First-principles data

Zr2TiPd4Sb4 (I-42m) was studied in SCAN (remark: doubtful: it includes the strain energy of another functional's geometry), where its ΔH_mix relative to Zr3Pd4Sb4 (I-42m) and Ti3Pd4Sb4 (I-42m) equals 6.975 meV per atom.